Computed values

| Crystal | Symmetry | System | Functional | E_surf [J/m^2] |
|---|---|---|---|---|
| CoAgAl2(110) surface | P4/mmm | t_film = 4.0 Å | DFT (PBEsol) | 1.68 |